amorphous SiO₂ with 4.1 OH per 100 Å² of surface, reaction C4H10O3P* + H2O → BuPO3H2 + OH* at a full inhibitor layer of butylphosphonic acid (bound by BuPO3H2 + OH* → PC4H10O3* + H2O; 3.4 per nm²), 1.45 nm² cell | r2SCAN+rVV10 (remark: one patch of a glass that a learned potential made; the slab has a lower form) | length of the new O-Si bond in the product: 1.60 Å